Calculated properties

quartz (silicon dioxide) in P3<sub>2</sub>21, (Sn<sub>Si</sub>–As<sub>Si</sub>) defect complex, charge 0, spin 1/2, about C1 symmetry, nucleus: Si with 4 O at 1.61 to 1.62 Å, 3.15 Å from the atom with the most spin by r2SCAN on HSE06 geometries (remark: this charge is never the stable one; the isotropic part lacks core polarization) → ²⁹Si Fermi contact term -20.5 MHz, A<sub>dip</sub>(²⁹Si) (A∥ = A<sub>iso</sub> + 2A_dip) -3.03 MHz
Ir(Me-amd)(CO)2 adsorbed on Ir(111) precovered with 7.4 Si per nm², 1.61 nm² cell, Me-amd: N,N'-dimethylacetamidinate by r2SCAN+rVV10//rev-vdW-DF2 (remark: the same calculation in rev-vdW-DF2 missed its lab check on clean surfaces; the surface itself rearranges) → E<sub>ads</sub> (negative if bound) -3.67 eV
anatase (titania), Co<sub>Ti</sub> center, charge 0, spin 1/2, about C2v symmetry, nucleus: O with 2 Ti at 1.90 to 1.98 Å and 1 Co at 1.91 Å, 1.91 Å from the atom with the most spin, mean of 2 alike by HSE06 (remark: a lower, rearranged state exists) → smallest-magnitude principal value of the ¹⁷O hyperfine tensor -0.11 MHz, ¹⁷O HFC principal value A<sub>ii</sub> (second largest in magnitude) -0.34 MHz, ¹⁷O HFC principal value A<sub>ii</sub> (greatest in magnitude) 12.5 MHz, core-polarisation term of the isotropic ¹⁷O HFCC -4.94 MHz
a-Ga-Zn-O (cation ratio Ga:Zn = 1:2), O atom (neighbours Ga at 1.80 Å (which has 4 O), Zn at 1.88 Å (4 O), Zn at 2.03 Å (5 O); 2.35 Å from the defect) at interstitial H (charge -1; as H on metal; nearest metals Ga at 1.6 Å, Zn at 1.7 Å, Zn at 2.8 Å, Ga at 3.1 Å and Zn at 3.4 Å) by LAK on r2SCAN geometries (remark: such values missed their lab check; a learned potential made the glass; usually not the lowest form at this charge; includes a lasting rearrangement of the glass) → electric quadrupole coupling constant C_Q of the O-17 nucleus 4.78 MHz, electric field gradient asymmetry parameter 0.62